## tantalum carbosulfide, ultrathin sheet
N12 results
work function: 5.2 eV

## PtNi3 (Cmmm), neutral H interstitial, 32-atom cell
r2SCAN results
density of states within about 0.4 eV of the Fermi level: 1.096 states/eV per atom
spin polarisation near the Fermi level: -72.69 %
net spin moment of the cell: 21.45 μB
largest spin moment on one atom: 0.874 μB

## Ti2Hf2Se5Te3 (#6)
HSE06+D3(BJ) results
calculated band gap: 0.0 eV

## Fe5Ir (Cmmm), (100) surface, 4.0 Å film
PBEsol results
net moment: 2.4 μB/atom

## FeLuO3 orthoferrite, (100) face, 11.0 Å thick
HSE12s results
ionization energy: 6.6 eV

## Sn2Cd2PSb3 (#5), neutral phosphorus vacancy, 32-atom supercell, elemental reference states
r2SCAN results
remark: doubtful: it includes the strain energy of another functional's geometry
defect formation energy: 1.5 eV

## Mg2SnSiAs4 (I-4)
PBEsol results
elastic constant C13: 47.07 GPa
elastic constant C33: 68.49 GPa
elastic constant C44: 34.70 GPa
Poisson's ratio (Hill average): 0.312
longitudinal speed of sound in a polycrystal: 4.671 km/s
transverse speed of sound in a polycrystal: 2.440 km/s

## AlFeSr2O6 (#123), substitutional zinc impurity at the aluminum site, substituted fraction x = 1/4
PBEsol results
substitution energy: 5.9 eV

## Po (R-3m), (10-10) surface, 12.4 Å film
PBEsol results
remark: doubtful
work function: 4.2 eV

## NbScP (#62), (010) face, 5.3 Å thick
PBEsol results
work function: 3.6 eV

## Zn3HgCdSe5 (#44), (100) face, 8.2 Å thick
HSE03 results
electron affinity: 3.9 eV

## Ta2TiSi2 (#127)
r2SCAN results
density of states within about 0.2 eV of the Fermi level: 0.251 states/eV per atom

## InAu6Ag2Sb (#5)
PBEsol results
energy of formation: -0.1 eV/atom

## Zn3CdSe4 (#25), neutral selenium vacancy (next to 1 Cd and 3 Zn), 32-atom supercell, elemental reference states
LDA results
remark: doubtful: it includes the strain energy of another functional's geometry
defect formation energy: 3.4 eV

## Ga2Ni4Y2Sr (#12), (010) face, 8.1 Å thick
HSE06 results
work function: 3.3 eV

## InSc7 (#225), neutral indium antisite on the scandium site (next to 2 In and 10 Sc), Sc-rich limit, 32-atom supercell
rMS-RPBEl results
remark: doubtful: it includes the strain energy of another functional's geometry
defect formation energy: 0.1 eV

## Ti3ZrGe2 (#107), (100) face, 3.7 Å thick
HSEsol results
density of states within about 0.2 eV of the Fermi level: 0.699 states/eV per atom

## γ-H4NI, ultrathin sheet, number of layers: 1
BEEF-vdW results
mean electron mass: 0.52 m_e

## Sc5GeS4, thin film exposing the (110) face, approximately 12 Å thick, {210} in cubic notation, with lutetium replacing the outermost scandium
HSE06 results
calculated band gap: 0.0 eV

## Cs2KIrBr6 (Fm-3m)
HSE06 results
calculated widest gap near the Fermi level: 3.040 eV
calculated gap between filled and empty levels: 3.040 eV

## HgRbCsF6 (#156), neutral native rubidium interstitial, 27-atom supercell
HSE06 results
remark: doubtful: the average over energy may be far from the value at the Fermi level itself, and can even change the other way
density of states within about 0.4 eV of the Fermi level: 0.532 states/eV per atom

## Mg2GeSe4 (#227)
CAM-B3LYP results
calculated band gap: 2.9 eV
measured: Mg2GeSe4 (orthorhombic, Pnma): band gap = 2.02 eV (single crystal)

## Al5AsSb4 (#44), (100) face, 8.6 Å thick
MS-PBEl results
ionization energy: 5.1 eV

## PdNiAu2Sn4 (P2/m), Al substituting for Sn (6-fold site), 1 in 16
MACE-MPA-0 (machine-learned potential) results
substitution energy: -0.2 eV